Computed values

When B6O(10-11) with a SnSe(010) (Cmcm) overlayer is calculated with r2SCAN+rVV10, the interface separation energy is 1.85 J/m2, the shortest interatomic distance across the interface is 2.03 Å and the dipole potential step across the interface is -1.58 eV.